A neutral Ge vacancy (site 4 of 10) in monoclinic Ge10SiC (Cm) (36-atom cell) was studied in DFT-HSE06, where its density of states within about 0.4 eV of the Fermi level equals 0.176 states/eV per atom.
Ga on the B site in beta-WB (Cmcm) (1 in 14) was studied in DFT-PBEsol, where its density of states within about 0.4 eV of the Fermi level equals 0.382 states/eV per atom.
Co7Ni2Cu (P3m1) was studied in DFT-HSE06, where its density of states within about 0.4 eV of the Fermi level equals 0.347 states/eV per atom, its spin polarisation near the Fermi level equals -38.84 % and its largest spin moment on one atom equals 2.086 μB.
YURh4B4C2 (Cmmm) was studied in HSE12, where its density of states within about 0.4 eV of the Fermi level equals 0.161 states/eV per atom, its spin polarisation near the Fermi level equals 8.44 % and its largest spin moment on one atom equals 1.832 μB.
Within DFT-PBEsol, tetragonal Al12Nb5Ti6Ta (I4mm) is found to have a density of states within about 0.4 eV of the Fermi level of 0.696 states/eV per atom and an energy of mixing from TiNbAl2 and TaTiAl2 in the P4/mmm structure of 0.581 meV/atom.
Within HSE12s, hexagonal AlZnMg6 (P-6m2) is found to have a density of states within about 0.4 eV of the Fermi level of 0.330 states/eV per atom.
Within DFT-r2SCAN, HfFePdAl (I-4m2) is found to have a density of states within about 0.4 eV of the Fermi level of 0.583 states/eV per atom and a largest spin moment on one atom of 1.918 μB.
Within DFT-r2SCAN, a neutral Ir vacancy (5-fold site) in NpIr2Si2 (P4/nmm) (40-atom cell) (remark: not the ground state) is found to have a density of states within about 0.4 eV of the Fermi level of 0.712 states/eV per atom, a spin polarisation near the Fermi level of 39.49 %, a net spin moment of the cell of 29.92 μB and a largest spin moment on one atom of 3.670 μB.
A neutral Ir vacancy in rhombohedral IrRuMo3W3 (R3) (32-atom cell) was studied in DFT-r2SCAN, where its density of states within about 0.4 eV of the Fermi level equals 0.929 states/eV per atom.
Within SCAN+rVV10, 1T-VS2 is found to have a density of states within about 0.4 eV of the Fermi level of 0.584 states/eV per atom, a spin polarisation near the Fermi level of 65.47 % and a largest spin moment on one atom of 1.160 μB.
Within DFT-PBEsol, Ge on the Bi site in tetragonal BiPd5Se (P4/mmm) (1 in 4) is found to have a density of states within about 0.4 eV of the Fermi level of 0.615 states/eV per atom.
Within HSE12s, Cl on the O site (site 1 of 3) in monoclinic Co3Ca2O8 (C2/m) (1 in 16) (remark: doubtful: the cells may be in different spin or electronic states, so their differences needn't come from the stated change) is found to have a density of states within about 0.4 eV of the Fermi level of 0.000 states/eV per atom and a largest spin moment on one atom of 1.181 μB.
Sn on the Ga site (next to 8 Ga, 2 Mg and 2 Zn) in tetragonal Ga6ZnMg (P4/mmm) (1 in 24) was studied in DFT-HSE06, where its density of states within about 0.4 eV of the Fermi level equals 0.318 states/eV per atom.
Within DFT-PBEsol, a neutral Ag vacancy (next to 10 Ag and 2 Pt) in cubic Ag7Pt (Fm-3m) (32-atom cell) is found to have a density of states within about 0.4 eV of the Fermi level of 0.252 states/eV per atom.
Within DFT (LDA), a neutral Ru-on-Zr antisite (site 3 of 3) in Zr5Ru6Al (Immm) (24-atom cell) is found to have a density of states within about 0.4 eV of the Fermi level of 0.550 states/eV per atom.
Within MGGAC, monoclinic CoFe3P4 (Pm) is found to have a density of states within about 0.4 eV of the Fermi level of 0.312 states/eV per atom, a spin polarisation near the Fermi level of -14.65 % and a largest spin moment on one atom of 0.753 μB.
trigonal WTa2N3 (P31m) was studied in TASK (remark: doubtful: the cell's symmetry or starting geometry may have kept it from a lower structure), where its density of states within about 0.4 eV of the Fermi level equals 0.456 states/eV per atom.
orthorhombic Sc3Mg5 (Cmmm) was studied in DFT-HSE06, where its density of states within about 0.4 eV of the Fermi level equals 0.625 states/eV per atom.
orthorhombic IrMn3Ti4 (Pmmm) was studied in DFT-PBEsol, where its density of states within about 0.4 eV of the Fermi level equals 0.844 states/eV per atom, its spin polarisation near the Fermi level equals -25.07 %, its shear modulus (Hill average) equals 89.83 GPa, its Young's modulus (Hill average) equals 235.5 GPa, its highest zone-centre vibration of the computed cell equals 316.5 cm⁻¹ and its largest spin moment on one atom equals 0.541 μB.
Hf on the Zr site in tetragonal Ru2NbZr (P4/mmm) (1 in 8) was studied in DFT-PBEsol, where its density of states within about 0.4 eV of the Fermi level equals 0.955 states/eV per atom.
Ni6ZnGe (P4/mmm) was studied in BEEF-vdW, where its density of states within about 0.4 eV of the Fermi level equals 0.971 states/eV per atom, its spin polarisation near the Fermi level equals -28.91 % and its largest spin moment on one atom equals 0.264 μB.
Sb on the Te site (site 2 of 2) in trigonal WNbSe3Te (P3m1) (1 in 6) was studied in OFR2, where its density of states within about 0.4 eV of the Fermi level equals 0.554 states/eV per atom.
Within DFT-PBEsol, neutral antisite Ir on the Al sublattice (next to 6 Al, 4 Cu and 3 Ir) in trigonal Al4Cu2AgIr (P3m1) (32-atom cell) is found to have a density of states within about 0.4 eV of the Fermi level of 0.295 states/eV per atom.
Within DFT-PBEsol, triclinic MoWTi2C3 (P1) is found to have a density of states within about 0.4 eV of the Fermi level of 0.354 states/eV per atom.
Se on the Cl site in hexagonal Sn3La5Cl (P6_3/mcm) (1 in 4) was studied in r²SCAN+SOC, where its density of states within about 0.4 eV of the Fermi level equals 0.725 states/eV per atom.
orthorhombic GaCu3Zr2 (Fmmm) was studied in r²SCAN-L, where its density of states within about 0.4 eV of the Fermi level equals 0.704 states/eV per atom.
Within HISS, monoclinic Al4Cu2Ir2Ru (C2) is found to have a density of states within about 0.4 eV of the Fermi level of 0.493 states/eV per atom.
A neutral Hf-on-Zr antisite in Hf2ZrTiN2 (Amm2) (24-atom cell) was studied in DFT-PBEsol, where its density of states within about 0.4 eV of the Fermi level equals 0.470 states/eV per atom.
I on the Se site in trigonal Y3Sb2Se (P-3m1) (1 in 4) was studied in DFT-HSE06, where its density of states within about 0.4 eV of the Fermi level equals 0.306 states/eV per atom.
monoclinic TiZrTe4 (P2/m) was studied in HSE06+D3(BJ), where its density of states within about 0.4 eV of the Fermi level equals 0.255 states/eV per atom.
Within r²SCAN+rVV10+SOC, tetragonal Ga5Co (I4/mcm) is found to have a density of states within about 0.4 eV of the Fermi level of 0.325 states/eV per atom.
Within DFT-PBEsol, Pt on the Cu site (next to 8 Cu and 4 Rh) in triclinic Cu5Rh2 (P-1) (1 in 20) is found to have a density of states within about 0.4 eV of the Fermi level of 1.006 states/eV per atom.